First-principles data

NH4AgBr3 (#115) was studied in DFT-r2SCAN, where its R(450 nm) equals 0.0 %, its R(550 nm) equals 15 %, its R(633 nm) equals 28 % and its R(650 nm) equals 29 %. CuYSrTeSe2 (#63) was studied in r2SCAN+rVV10, where its avg. Bader charge (Sr) equals 1.51 e, its avg. Bader charge (Y) equals 1.92 e, its avg. Bader charge (Cu) equals 0.19 e, its avg. Bader charge (Te) equals -1.10 e and its avg. Bader charge (Se) equals -1.26 e.